First-principles data

HSE gives rock-salt CaTe (remark: doubtful: the differences between the cells may be largely numerical noise or rounding) a c11 of 88.16 GPa and a c12 of 14.84 GPa.
PET-OMat-S (machine-learned potential) gives BaCoGe in P4/nmm a c11 of 59.02 GPa, a c12 of -6.74 GPa, a c13 of -2.51 GPa, a c33 of -1.33 GPa and a c44 of -0.33 GPa.